Calculated properties

* cubic Ni₂CuAl (Fm3̄m): DFT-r2SCAN largest atomic magnetic moment 0.17 μ_B, magnetization 0.08 T, absolute spin polarisation at the Fermi level 12 %, E(lowest non-FM order) − E(FM) 1 meV per magnetic atom
* triclinic Cd₂Mn₅Fe₂S₁₀ (P1): r2SCAN+rVV10 D_calc 3.74 g/cc, cohesion energy 4.05 eV atom⁻¹
* rock-salt NaCl: PBE0 formation enthalpy -1.95 eV atom⁻¹; vs measured: formation enthalpy -411.15 kJ/mol (298.15 K)
* cubic Lu₂ZnS₄ (Fd3̄m): r2SCAN+rVV10 net magnetic moment μ 0.00 μ_B/atom
* BaOsH8 (I-4m2): the RPA on formation and cohesion (on PBE's orbitals) ΔE_f^RPA -0.28 eV atom⁻¹, RPA cohesive energy 3.15 eV atom⁻¹
* tetragonal Rb₂Tl₂In (I4/mmm): r2SCAN+rVV10 net magnetic moment μ 0.00 μ_B/atom
* cubic Os₂MnGe (Fm3̄m): DFT-r2SCAN volume 13.5 A^3/atom
* tetragonal LiNpBi (P4/nmm): DFT-r2SCAN net magnetic moment μ 1.64 μ_B/atom
* rhombohedral Sr₄NiRe₂O₁₂ (R3̄m): r2SCAN+U (remark: the magnetic order is undecided) net magnetic moment μ 0.11 μ_B/atom
* GeF2 (P41212): r2SCAN+rVV10 D_calc 3.94 g/cc, E_compound − E_competing phases 23 meV atom⁻¹, cohesion energy 4.14 eV atom⁻¹; vs measured: GeF2 (P212121): cohesive energy 4.19 eV per atom (heats of formation); GeF2 (orthorhombic, P212121): density 3.64 g/cm³ (298 K)
* monoclinic MgCd₂PI₃ (Pm): r2SCAN+rVV10 net magnetic moment μ 0.00 μ_B/atom
* tetragonal Cu₂MgZrO₄ (I4̄m2): r2SCANh net magnetic moment μ 0.00 μ_B/atom
* cubic SrCaFeNbO₆ (F4̄3m): r2SCAN+U D_calc 5.00 g/cc, E_compound − E_competing phases 58 meV atom⁻¹
* trigonal KFe₃SiO₇ (P3): r2SCAN+U formation enthalpy -2.12 eV atom⁻¹
* trigonal SrZn₂N₂ (P3̄m1): the RPA on formation and cohesion (on PBEsol's orbitals) RPA cohesive energy 3.04 eV atom⁻¹, ΔE_f^RPA -0.39 eV atom⁻¹
* cubic LaIr (Fm3̄m): DFT-PBE volume 25.9 A^3/atom
* tetragonal NaPtSb (P4/nmm), NM calculation: DFT-r2SCAN D_calc 7.91 g/cc, cohesion energy 3.58 eV atom⁻¹, total density of states (TDOS) at E_F 0.53 per eV per atom
* orthorhombic Sr₂AlOsO₆ (Cmmm): DFT-r2SCAN D_calc 7.02 g/cc, E_compound − E_competing phases -21 meV atom⁻¹, cohesion energy 5.83 eV atom⁻¹
* CsRbPbSn (C2/c): DFT-r2SCAN formation enthalpy -0.38 eV atom⁻¹
* elemental silicon-V: r2SCAN+rVV10 net magnetic moment μ 0.00 μ_B/atom
* Cs2CaTa2O7 (I4/mmm): r2SCAN+rVV10 compression modulus 85 GPa
* hexagonal AgAlAsCl₇ (P6₃mc): r2SCAN+D4 formation enthalpy -1.19 eV atom⁻¹
* rhombohedral ordered P₂Br₁.₅Cl₅.₅ (R3): r2SCAN+D4 net magnetic moment μ 0.00 μ_B/atom
* trigonal TbBe₂H₂ (P3̄m1): DFT-PBE (remark: 4f moments left out) net magnetic moment μ 0.00 μ_B/atom